r²SCAN gives PtSnSb (P21/c, No. 14) a resistivity times mean free path along worst axis of 37.6 ×10⁻¹⁶ Ω m².
r²SCAN gives Cu4Au4Sn (I4/m, No. 87) a resistivity times mean free path along worst axis of 12.8 ×10⁻¹⁶ Ω m².
r²SCAN predicts that Sc4RuRh2 (R-3m, No. 166) has a resistivity times mean free path along worst axis of 23.2 ×10⁻¹⁶ Ω m².
r²SCAN gives Ti4Ge2CO (P-3m1) a resistivity times mean free path along worst axis of 27.3 ×10⁻¹⁶ Ω m².
r²SCAN gives Sr2AgZn (P21/m) a resistivity times mean free path along worst axis of 31.1 ×10⁻¹⁶ Ω m².
r²SCAN predicts that ordered Hf0.5Zr0.5V2 (F222, No. 22) has a resistivity times mean free path along worst axis of 48.0 ×10⁻¹⁶ Ω m².
r²SCAN gives CeMoN3 (Pnma, No. 62) a resistivity times mean free path along worst axis of 17.3 ×10⁻¹⁶ Ω m².
r²SCAN gives Sr2PtZn3Al4 (P-4m2, No. 115) a resistivity times mean free path along worst axis of 22.6 ×10⁻¹⁶ Ω m².
r²SCAN gives BaCu2Sb2 (I4/mmm, No. 139) a resistivity times mean free path along worst axis of 106 ×10⁻¹⁶ Ω m².
r²SCAN gives FeCu5 (Amm2, No. 38) a resistivity times mean free path along worst axis of 23.0 ×10⁻¹⁶ Ω m².
r²SCAN gives Ta3W (Cmcm, No. 63) a resistivity times mean free path along worst axis of 8.39 ×10⁻¹⁶ Ω m².
r²SCAN gives Li6LaPd2 (P4/mmm, No. 123) a resistivity times mean free path along worst axis of 20.8 ×10⁻¹⁶ Ω m².
r²SCAN predicts that Sr3Au3Sn (C2/m, No. 12) has a resistivity times mean free path along worst axis of 76.7 ×10⁻¹⁶ Ω m².
r²SCAN gives YPd4Au8 (I4/mmm, No. 139) a resistivity times mean free path along worst axis of 19.9 ×10⁻¹⁶ Ω m².
r²SCAN predicts that Ca2FeIr3Ga4 (P-4m2, No. 115) has a resistivity times mean free path along worst axis of 30.5 ×10⁻¹⁶ Ω m² and a spin polarisation of current of 23 %.
r²SCAN predicts that Nb6C2N (P-3m1, No. 164) has a resistivity times mean free path along worst axis of 41.6 ×10⁻¹⁶ Ω m².
r²SCAN predicts that La2MgInN (P4/mmm, No. 123) has a resistivity times mean free path along worst axis of 47.6 ×10⁻¹⁶ Ω m².
r²SCAN predicts that YAg2Ga (P63/mmc, No. 194) has a resistivity times mean free path along worst axis of 17.6 ×10⁻¹⁶ Ω m².
r²SCAN predicts that Nb14SnSb (Cmmm, No. 65) has a resistivity times mean free path along worst axis of 14.8 ×10⁻¹⁶ Ω m².
r²SCAN gives Hf2Pd3CuAl2 (P3m1, No. 156) a resistivity times mean free path along worst axis of 57.9 ×10⁻¹⁶ Ω m².
r²SCAN gives FeCo2Ge2 (Pmma) a resistivity times mean free path along worst axis of 23.7 ×10⁻¹⁶ Ω m² and a spin polarisation of current of 24 %.
r²SCAN predicts that CuGa5 (P21/m) has a resistivity times mean free path along worst axis of 16.3 ×10⁻¹⁶ Ω m².
r²SCAN predicts that Ti2TaSn (Cmcm, No. 63) has a resistivity times mean free path along worst axis of 16.5 ×10⁻¹⁶ Ω m².
r²SCAN gives YSc2Ru (Cmcm, No. 63) a resistivity times mean free path along worst axis of 37.5 ×10⁻¹⁶ Ω m² and a spin polarisation of current of 20 %.